Simulation summary

compound, space group, method, bulk modulus B [GPa]
rhombohedral LuH₂Br, "R3̄m, #166", PET-OMAD-S+D3(BJ) (machine-learned potential), 56
monoclinic CoPtAl₂, "P2₁, #4", DFT (PBEsol), 180